formula & case & method & remark & mean initial-state O 1s core-level shift (CLS) in binding energy vs. the same atoms without the defect [eV] \\
\hline
low-density a-InGaZnO$_4$ model with ρ = 5.24 g·cm⁻³ & 13 O atoms (those within 4 Å of the defect) at interstitial H (charge -1; as H on metal; nearest metals Ga at 1.5 Å, Zn at 2.7 Å, Ga at 2.8 Å, Ga at 3.0 Å and In at 3.0 Å) & r2SCAN meta-GGA & not checked against measurements; a learned potential made the glass; usually not the lowest form at this charge; without the cell's charged background, about 0.2 eV higher per unit of positive charge & 0.09 \\